Calculated properties

cubic ZnS, under biaxial strain of +1.6% in the (001) plane by PBE0@PBE → calculated minimum direct band gap 4.024 eV [lab value: unstrained ZnS (sphalerite, F-43m): band gap = 3.54 eV (298 K)]
θ-TaN in P-6m2, no. 187, 12 GPa by r2SCAN → lattice parameter along the a axis 2.904 Å, cell length c 2.858 Å, density 15.51 g/cc, mean NN distance 2.203 Å, minimum distance from Ta to its nearest neighbors 2.203 Å, longest Ta bond length in the first coordination shell 2.203 Å [lab value: TaN (WC type, P-6m2): a = 2.933, c = 2.864 Å (formed under pressure); TaN (hexagonal, P-62m) at ambient pressure: density = 14.1 g/cm³ (directly measured, not X-ray density)]